First-principles data

Within r2SCAN, Cr4 Ga1 V1 (C2/m) is found to have a volume scaling exponent of the magnetic moment of 1.68 and an inverse volume compressibility of 111 GPa. Cd1 Nd1 Tl1 (P63/mmc) was studied in r2SCAN (remark: 4f moments left out), where its volume scaling exponent of the magnetic moment equals -2.43 and its inverse volume compressibility equals 56.8 GPa. Mn4 Sc1 W1 (F-43m) was studied in r2SCAN, where its volume scaling exponent of the magnetic moment equals 1.56 and its inverse volume compressibility equals 92.6 GPa. In2 La6 O1 (Fm-3m) was studied in r2SCAN, where its volume scaling exponent of the magnetic moment equals 3.00 and its inverse volume compressibility equals 44.0 GPa. Within r2SCAN, Co5 Ta1 Ti4 (P4/mmm) is found to have a volume scaling exponent of the magnetic moment of 1.74 and an inverse volume compressibility of 170 GPa. B2 Fe2 Lu1 (I4/mmm) was studied in r2SCAN, where its volume scaling exponent of the magnetic moment equals 0.99 and its inverse volume compressibility equals 194 GPa. Ag2 Ti1 Zn4 (Cmmm) was studied in r2SCAN, where its volume scaling exponent of the magnetic moment equals 0.82 and its inverse volume compressibility equals 102 GPa. Within r2SCAN, Co2 In4 La3 (P-6) is found to have a volume scaling exponent of the magnetic moment of 1.75 and an inverse volume compressibility of 61.3 GPa. Ni2MnTi3(PO4)6 (R3) was studied in r2SCAN+U, where its volume scaling exponent of the magnetic moment equals 0.00 and its inverse volume compressibility equals 132 GPa. Ce1 Mg1 (P4/mmm) was studied in r2SCAN, where its volume scaling exponent of the magnetic moment equals 0.44 and its inverse volume compressibility equals 31.9 GPa. La5 Si4 (P41212) was studied in r2SCAN, where its volume scaling exponent of the magnetic moment equals 1.48 and its inverse volume compressibility equals 58.3 GPa. Within r2SCAN+rVV10, Bi2 Ho6 Rh1 (P-62m) (remark: 4f moments left out) is found to have a volume scaling exponent of the magnetic moment of 0.28 and an inverse volume compressibility of 68.0 GPa.